First-principles data

Crystal, Space group, Method, Result
NbAsP, Cm, DFT (PBE), density of states within about 0.4 eV of the Fermi level 0.161 states/eV per atom
Fe2CoNi, P4/mmm, DFT (r2SCAN), density of states within about 0.4 eV of the Fermi level 0.777 states/eV per atom; spin polarisation near the Fermi level -67.99 %; largest spin moment on one atom 2.840 μB